{"formula": "Co3FePt", "sg": "R3m", "xc": "r²SCAN", "net moment [μB per atom]": 1.9}
{"formula": "MgNi2Sb2Ti", "sg": "R3m", "xc": "r²SCAN", "net moment [μB per atom]": 0.0}
{"formula": "I5K4Tl", "sg": "C222_1", "xc": "GGA-PBE", "net moment [μB per atom]": 0.0}
{"formula": "ClCu4NaO9P2", "sg": "P2_1/c", "xc": "r2SCAN+rVV10", "net moment [μB per atom]": 0.0}